Formula	Symmetry	Theory	Result
KLaCu2Sb2S6	Pmn21	r2SCAN+rVV10	shear modulus 23 GPa; Young's modulus 59 GPa
Rb2K3Re5O20	I-4	DFT (r2SCAN)	volume 17.7 Å³/atom
LiMgHf2B5	R3m	DFT (r2SCAN)	volume 11.7 Å³/atom
NaSr2Ta5O10	P21/m	hybrid DFT (HSE06)	calculated least direct gap 2.20 eV
Ba2ScZr2N3	P4/nmm	DFT (r2SCAN)	energy of formation -1.33 eV/atom
Ta2Si2N5	P63/mmc	DFT (r2SCAN)	volume 10.8 Å³/atom
CsVO2Cl2	Pnma	r2SCAN+rVV10	shear modulus 6 GPa; Young's modulus 17 GPa
Mg4TiGe3O12	R-3	DFT (r2SCAN)	bulk modulus 186 GPa